DFT results

r²SCAN gives W2Be3Si in R-3m a net magnetization of 0.00 μB per atom.
r²SCAN gives NaTaO2(SO4) in I4/mcm a net magnetization of 0.00 μB per atom.
r²SCAN+D4 predicts that lithium hexachlorohafnate in R-3 has a net magnetization of 0.00 μB per atom.
r²SCAN gives ordered Cs0.5Rb0.5GdO2 in Pmmn a net magnetization of 0.00 μB per atom.
r²SCAN+rVV10 predicts that Ca2SnS4 in Pnma has a net magnetization of 0.00 μB per atom.
r²SCAN predicts that ordered Hg0.5Cd0.25Zn0.25S in P-4m2 has a net magnetization of 0.00 μB per atom.
GGA-PBEsol predicts that LiB7As2P6 in P-42m has a net magnetization of 0.00 μB per atom.
r²SCAN predicts that ScZr2TlC2S2 in R3m has a net magnetization of 0.00 μB per atom.
r²SCAN predicts that ScHfO3F in P2_1/c has a net magnetization of 0.00 μB per atom.
r²SCAN gives ScMn6Sn7 in R3m a net magnetization of 0.00 μB per atom.
r²SCAN gives K4LiFeSi2O8 in Pca2_1 a net magnetization of 0.00 μB per atom.
r²SCAN gives MoMnCo2 in Fm-3m a net magnetization of 1.69 μB per atom.
r²SCANh gives KNa11BiNb3O16 in Cm a net magnetization of 0.00 μB per atom.
r²SCAN+rVV10 gives Au2TlSn2 in I4/mmm a net magnetization of 0.00 μB per atom.
r²SCAN+D4 gives Cd(NH3)F2 in Cm a net magnetization of 0.00 μB per atom.
HSE gives Mg5FeGeO8 in Immm a net magnetization of 0.00 μB per atom.
r²SCAN gives Fe6Sn2B in P-62m a net magnetization of 1.57 μB per atom.
r²SCAN gives Ni2RhPt in P4/mmm a net magnetization of 0.77 μB per atom.
r²SCAN predicts that YRhO3 in Pnma has a net magnetization of 0.00 μB per atom.
r²SCAN gives RbNbB2O6 in Pc a net magnetization of 0.00 μB per atom.
r²SCAN predicts that Cu3Cr2IrO6 in C2/m (remark: the magnetic order is undecided) has a net magnetization of 0.00 μB per atom.
r²SCAN predicts that Bi3PtGe2O11 in Pnnn has a net magnetization of 0.00 μB per atom.
r²SCAN predicts that Ba2Sb2O5 in P2_1/m has a net magnetization of 0.00 μB per atom.
r²SCAN+rVV10 predicts that ordered SrTe0.4S0.6 in R-3m has a net magnetization of 0.00 μB per atom.